Computed values

## AlCo in Pm-3m, glide by [001] on the (110) slip plane, 2% in-plane biaxial tension (strain)
DFT-r2SCAN results
remark: not checked against measurements
γ_usf with in-plane atomic positions held fixed and relaxation along the plane normal: 2184 mJ/m²
normalized displacement at the GSFE curve maximum, with atoms relaxed only normal to the fault plane: 0.5
ideal shear strength (atoms relaxed only normal to the slip plane): 23.90 GPa

## InAs in F-43m, glide on (111) with slip vector 1/2[1-10], shuffle-set slip, 10×10²⁰ conduction electrons per cubic centimeter
DFT-r2SCAN results
remark: not checked against measurements
γ_usf with in-plane atomic positions held fixed and relaxation along the plane normal: 686 mJ/m²
normalized displacement at the GSFE curve maximum, with atoms relaxed only normal to the fault plane: 0.5
ideal shear strength (atoms relaxed only normal to the slip plane): 5.13 GPa

## InP in F-43m, glide on (111) with slip vector 1/2[1-10], shuffle-type slip, 10×10²⁰ h⁺/cm³ of free carriers
PBEsol on r2SCAN geometries results
remark: not checked against measurements
γ_usf, relaxed parallel as well as perpendicular to the slip plane: 769 mJ/m²

## VSi2 in P6222, slip by [0001] on (01-10), between atomic planes 0.64 Å apart
LDA on r2SCAN geometries results
remark: not checked against measurements
γ_usf with in-plane atomic positions held fixed and relaxation along the plane normal: 3279 mJ/m²

## InN in P6₃mc, glide by [0001] on the (10-10) slip plane, slip between atomic layers separated by 2.05 Å
PBEsol on r2SCAN geometries results
remark: not checked against measurements; a relaxation didn't converge; the crystal came apart on this path, so it's no barrier to slip
γ_usf with in-plane atomic positions held fixed and relaxation along the plane normal: 3094 mJ/m²

## CdS in F-43m, slip by 1/2[1-10] on (110)
HSE06 on r2SCAN geometries results
remark: not checked against measurements
γ_usf with in-plane atomic positions held fixed and relaxation along the plane normal: 722 mJ/m²

## Re in P6₃/mmc, glide on (10-10) with slip vector 1/3[-12-10], 2% in-plane biaxial tension (strain)
LDA on r2SCAN geometries results
remark: not checked against measurements
γ_usf with in-plane atomic positions held fixed and relaxation along the plane normal: 1230 mJ/m²

## HfC in Fm-3m, slip by 1/2[110] on (001)
RPBE on r2SCAN geometries results
remark: not checked against measurements
γ_usf with in-plane atomic positions held fixed and relaxation along the plane normal: 2887 mJ/m²

## Si in P63/mmc, slip by 1/3[2-1-10] on (0001), in the shuffle set
PBEsol on r2SCAN geometries results
remark: not checked against measurements
γ_usf with in-plane atomic positions held fixed and relaxation along the plane normal: 1621 mJ/m²

## ZnTe in F-43m, glide on (111) with slip vector 1/2[1-10], on the shuffle plane
LDA on r2SCAN geometries results
remark: not checked against measurements
γ_usf with in-plane atomic positions held fixed and relaxation along the plane normal: 767 mJ/m²

## Zn in P6₃/mmc, glide on (0001) with slip vector 1/3[2-1-10]
RPBE on r2SCAN geometries results
remark: not checked against measurements
γ_usf, relaxed parallel as well as perpendicular to the slip plane: 99.6 mJ/m²

## ZnO in P6₃mc, glide on (0001) with slip vector 1/3[2-1-10], on the shuffle plane
HSE06 on r2SCAN geometries results
remark: not checked against measurements
γ_usf with in-plane atomic positions held fixed and relaxation along the plane normal: 1226 mJ/m²

## Be in P6₃/mmc, glide on (0001) with slip vector 1/3[2-1-10]
PBEsol on r2SCAN geometries results
remark: not checked against measurements
γ_usf, relaxed parallel as well as perpendicular to the slip plane: 830 mJ/m²

## GeO₂ in P4₂/mnm, glide by [001] on the (010) slip plane, slip between atomic layers separated by 0.49 Å
LDA on r2SCAN geometries results
remark: not checked against measurements
γ_usf with in-plane atomic positions held fixed and relaxation along the plane normal: 3428 mJ/m²

## Cu3Au in Pm-3m, slip by 1/6[11-2] on (111), between atomic planes 2.12 Å apart, under 2% tensile biaxial strain in the plane
PBEsol on r2SCAN geometries results
remark: not checked against measurements
γ_usf with in-plane atomic positions held fixed and relaxation along the plane normal: 228 mJ/m²
generalized stacking fault energy (GSFE) at the end of the slip path, relaxed only normal to the fault plane: 186 mJ/m²

## RhAl in Pm-3m, slip by 1/2[11-1] on (112)
DFT-r2SCAN results
remark: not checked against measurements; the energy rises all the way to the end
γ_usf with in-plane atomic positions held fixed and relaxation along the plane normal: 1567 mJ/m²
normalized displacement at the GSFE curve maximum, with atoms relaxed only normal to the fault plane: 1

## CoSi₂ in Fm-3m, glide by [100] on the (001) slip plane, slip between atomic layers separated by 1.33 Å
LDA on r2SCAN geometries results
remark: not checked against measurements
γ_usf with in-plane atomic positions held fixed and relaxation along the plane normal: 2066 mJ/m²

## Os in P6₃/mmc, glide on (0001) with slip vector 1/3[1-100], in-plane biaxial strain of −2% (negative = compressive)
DFT-r2SCAN results
remark: not checked against measurements
γ_usf with in-plane atomic positions held fixed and relaxation along the plane normal: 1319 mJ/m²
normalized displacement at the GSFE curve maximum, with atoms relaxed only normal to the fault plane: 0.54
ideal shear strength (atoms relaxed only normal to the slip plane): 25.63 GPa
generalized stacking fault energy (GSFE) at the end of the slip path, relaxed only normal to the fault plane: 728 mJ/m²

## TiSi₂ in Fddd, glide by [010] on the (101) slip plane, slip between adjacent atomic layers 1.04 Å apart, cell setting with b < a < c
RPBE on r2SCAN geometries results
remark: not checked against measurements
γ_usf with in-plane atomic positions held fixed and relaxation along the plane normal: 2432 mJ/m²

## ZrC in Fm-3m, glide on (111) with slip vector 1/2[1-10]
RPBE on r2SCAN geometries results
remark: not checked against measurements
γ_usf with in-plane atomic positions held fixed and relaxation along the plane normal: 3052 mJ/m²

## AlTi in P4/mmm, glide on (111) with slip vector 1/2[1-10], in-plane biaxial strain of −2% (negative = compressive)
DFT-r2SCAN results
remark: not checked against measurements; a lower, probably false magnetic state was set aside
γ_usf with in-plane atomic positions held fixed and relaxation along the plane normal: 969 mJ/m²
normalized displacement at the GSFE curve maximum, with atoms relaxed only normal to the fault plane: 0.5

## Nb in Im-3m, glide on (110) with slip vector 1/2[1-11], in-plane biaxial strain of −2% (negative = compressive)
PBEsol on r2SCAN geometries results
remark: not checked against measurements
γ_usf with in-plane atomic positions held fixed and relaxation along the plane normal: 680 mJ/m²

## HfB₂ in P6/mmm, glide by [0001] on the (11-20) slip plane, slip between atomic layers separated by 1.57 Å
RPBE on r2SCAN geometries results
remark: not checked against measurements
γ_usf with in-plane atomic positions held fixed and relaxation along the plane normal: 3275 mJ/m²

## SnO₂ in P4₂/mnm, glide by [110] on the (001) slip plane, slip between atomic layers separated by 1.60 Å
PBEsol on r2SCAN geometries results
remark: not checked against measurements; a relaxation didn't converge; the crystal came apart on this path, so it's no barrier to slip
γ_usf with in-plane atomic positions held fixed and relaxation along the plane normal: 4406 mJ/m²